Cu-In compound Cu5In (space group P-62m)
functional: AM05
V/N: 13 Å3/atom

Ta-Ag compound TaAg3 (space group P-6m2)
functional: PBEsol
E_f: 0.2 eV atom⁻¹

InLuKCsCl6 (space group R3)
functional: HSE06
calculated band gap: 4.4 eV

BaCuAgSnGe (space group Imm2)
functional: PET-OMAD-S (machine-learned potential)
V/N: 23 Å3/atom

Hf2MoSb (hafnium molybdenum antimonide) (space group P4/mmm)
functional: PBEsol
Θ_D (elastic): 286.8 K

InGa3Sb2 (indium gallium antimonide) (space group P-3m1)
functional: rSCAN
calculated band gap: 0.0 eV

La-Ir-Al compound LaIrAl3 (space group I4mm)
functional: SevenNet-0 (machine-learned potential)
remark: doubtful: it relaxed to a cell whose proportions differ from the given one's by over 8%
C44: 26.78 GPa
Poisson's ratio (Hill): 0.391
isotropic aggregate V_P: 4.560 km s⁻¹
transverse elastic wave velocity in the polycrystal: 1.931 km s⁻¹
Θ_D (elastic): 237.1 K

Ga4AlN5 (space group I-4)
functional: PBEsol
electron effective mass: 0.19 mₑ

V4N2PAs (space group P-6m2)
functional: PBEsol
remark: without LO-TO splitting
highest Γ-point phonon frequency: 592 cm⁻¹

CaMgRb2I6 (space group Pm)
functional: rVV10
isotropic shear modulus μ (Hill approximation): 6.51 GPa
Hill Young's modulus E_H: 17.18 GPa
Poisson's ratio (Hill): 0.318
isotropic aggregate V_P: 2.466 km s⁻¹
transverse elastic wave velocity in the polycrystal: 1.273 km s⁻¹

InGaO2 (indium gallium oxide) (space group R-3m)
functional: PBEsol
average DOS within approximately ±0.4 eV of the Fermi level: 0.047 states/eV per atom
highest phonon frequency at q = 0 for the cell used in the calculation: 614.8 cm⁻¹

Mg2Pd3Si (magnesium palladium silicide) (space group R-3m)
functional: BEEF-vdW
average DOS within approximately ±0.4 eV of the Fermi level: 0.282 states/eV per atom

Ba-Ca-Au-Bi compound BaCaAu2Bi2 (space group C2/m)
functional: PBEsol
unit-cell edge length a: 8.348 angstrom
b lattice parameter: 4.822 angstrom
unit-cell edge length c: 8.467 angstrom
crystal density: 9.640 g/cm^3
average nearest-neighbour interatomic distance: 3.003 angstrom
mean separation ⟨d⟩ between gold and its 3 closest neighbors: 2.813 angstrom

Mo3WO6 (space group R3)
functional: MS2
calculated band gap: 0.0 eV

Ta-Mn compound TaMn (space group Pm-3m)
functional: PBEsol
V/N: 14 Å3/atom

La2MnO4 (lanthanum manganese oxide) (space group I4/mmm)
functional: PET-OMat-S (machine-learned potential)
remark: not the ground state
isotropic shear modulus μ (Hill approximation): 48.40 GPa
Hill Young's modulus E_H: 127.8 GPa
C11: 202.2 GPa
C12: 137.6 GPa
C13: 57.13 GPa
C33: 177.7 GPa

Hf-Pt-Zn compound HfPt2Zn (space group P4/mmm)
functional: PBEsol
V/N: 16 Å3/atom

ScAlN2 (scandium aluminum nitride) (space group P-4m2), ε_biax = +2% in the (001) plane
functional: LC-ωPBE
calculated band gap: 8.4 eV

CoPt2Cu (space group C2/m)
functional: PBEsol
average DOS within approximately ±0.4 eV of the Fermi level: 0.891 states/eV per atom
electron spin polarization in an energy window around E_F: -53.04 %
maximum site-projected spin moment: 1.891 μ_B

AlGa3N3Sb (space group Cm), ε_biax = -1.2% in the (001) plane
functional: PET-OMat-S (machine-learned potential)
V/N: 15 Å3/atom

V-Ga-Co compound VGaCo2 (space group P4/mmm)
functional: PBEsol
lowest zone-center optical phonon frequency (negative if imaginary): 121.4 cm⁻¹

Hg4Zn3Se2Te5 (space group R3m)
functional: r2SCAN
unit-cell edge length a: 4.421 angstrom
unit-cell edge length c: 76.27 angstrom
crystal density: 6.924 g/cm^3
average nearest-neighbour interatomic distance: 2.657 angstrom

PbAlAg4Sr2Ge2 (space group C2)
functional: AM05
remark: doubtful: it includes the strain energy of another functional's geometry
energy relative to the composition-weighted average of SrAg2PbGe and SrAg2AlGe in their Imm2 forms: -6.329 meV/atom

IrCoGe4 (iridium cobalt germanide) (space group P4/mmm)
functional: PBEsol
V/N: 16 Å3/atom